| compound | symmetry | case | expt. | theory | remark | result |
|---|---|---|---|---|---|---|
| RhNi3 | - | slab model of the (100) surface, about 8 Å thick ({0001} on the underlying hexagonal axes), with Fe for the outermost Ni | - | GGA-PBEsol | - | net magnetic moment 1.44 μB per atom |
| CdZnSSe | Pmn21 | (100) surface, 8.1 Å film | - | r²SCAN | - | surface energy 0.38 J/m² |
| ilmenite NiTiO3 | - | Mo_{Ti}, 25% Mo | - | PBEsol+DMFT | not the ground state | largest lasting moment of a d shell in the paramagnet 1.864 μB; largest instantaneous moment of a d shell 2.093 μB |
| Na2InRhO4 | P2/m | Ca substituting for Na (site 1 of 2), 1 in 8 | - | r²SCAN | - | substitution energy -1.27 eV |
| GdPtSi(110) surface | I41md, #109 | 11.6 Å film | - | r²SCAN | - | net magnetic moment 2.40 μB per atom |
| YAlGeO5 | Pbam | Sb substituting for Ge, 1 in 4 | - | TM | - | computed widest gap near the Fermi level 2.117 eV; computed gap between filled and empty levels 0.300 eV |
| Ge3Si2 | I41/amd, #141 | Si_{Ge}^{0} (next to 4 Ge), 30-atom cell | Si0.4Ge0.6 (alloy, amorphous): optical gap = 1.53 eV (film, hydrogenated (about 10 at.% H), E04 gap (absorption 10^4 cm-1), photothermal deflection spectroscopy) | HSEsol | - | computed widest gap near the Fermi level 0.882 eV; computed gap between filled and empty levels 0.882 eV |
| Sc4GaAl3N8 | Cm, #8 | Ga_{i}^{0}, 32-atom cell | - | rVV10 | - | computed widest gap near the Fermi level 0.692 eV; computed gap between filled and empty levels 0.000 eV |
| Nb2C | Pbcn, #60 | Mo_{Nb}, 1 in 16 | - | HSE | - | density of states within about 0.4 eV of the Fermi level 0.299 states/eV per atom |
| KNaMg2Bi2 | P4mm, #99 | As_{Bi} (site 1 of 2), 1 in 8 | - | HSE | - | computed widest gap near the Fermi level 0.704 eV; computed gap between filled and empty levels 0.704 eV |
| Cd5S2Se3(100) surface | C2, #5 | 4.7 Å film | - | HSE | - | electron affinity 4.14 eV |
| scheelite-type BaWO4 | I41/a, #88 | Gd_{Ba}, 1 in 4 | - | GGA-PBEsol | - | substitution energy 1.01 eV |
| Mg3Cd2ZnSe6 | P3m1, #156 | Cl_{Se} (next to 1 Mg and 3 Zn), 1 in 24 | - | r²SCAN | - | lattice constant a 4.250 Å; lattice constant c 20.60 Å; mean distance from the doped site to its 4 nearest neighbours 2.715 Å; change in volume per atom 1.109 % |
| TaNbW2Co8 | P3m1, #156 | Ni_{Co} (site 2 of 4), 1 in 24 | - | GGA-PBEsol | - | density of states within about 0.4 eV of the Fermi level 1.476 states/eV per atom |
| Nb5Au2 | I4/mmm, #139 | V_{Nb}^{0} (next to 14 Nb), 35-atom cell, Nb-rich | - | HSE | doubtful: it includes the strain energy of another functional's geometry | formation energy 4.22 eV |
| Th2N2S | P-3m1 | As substituting for S, 1 in 6 | - | r2SCAN+rVV10 | doubtful: the moment doesn't fit the electron count, so bands are partly filled on this k-mesh | computed widest gap near the Fermi level 1.662 eV; computed gap between filled and empty levels 0.000 eV |
| In6CN2 | P-1, #2 | - | - | GGA-PBEsol | - | computed band gap 0.00 eV |
| MgCr2Te4 | Fd-3m, #227 | - | - | r2SCAN+rVV10 | - | largest spin moment on one atom 3.311 μB |
| AgTeO3 | P21/m | As substituting for Te (6-fold site), 1 in 8 | - | GGA-PBEsol | - | net spin moment of the cell 1 μB; largest spin moment on one atom 0.139 μB |
| Hf5Ti3C8 | P1 | neutral C vacancy (site 7 of 8), 48-atom cell, from the pure elements | - | HSE | doubtful: it includes the strain energy of another functional's geometry | formation energy 0.65 eV |
| NpPd2Si2 | I4/mmm, #139 | - | - | PBEsol+SOC | not the ground state | density of states within about 0.2 eV of the Fermi level 1.552 states/eV per atom; largest spin moment on one atom 3.089 μB; largest orbital moment on one atom, in size 3.130 μB |
| ZnInAsTe | R3m | Cl substituting for Te, 1 in 7 | - | HLE16 | - | computed widest gap near the Fermi level 0.714 eV; computed gap between filled and empty levels 0.000 eV |
| PtNi3Al4 | I4/mmm, #139 | - | - | r²SCAN | - | density of states within about 0.4 eV of the Fermi level 0.425 states/eV per atom |
| Pt8ZnCd5Al2 | Amm2, #38 | - | - | LDA | doubtful: it includes the strain energy of another functional's geometry | energy of mixing from Pt4Zn3Al and Pt4Cd3Al in the I4/mmm structure 27.08 meV/atom |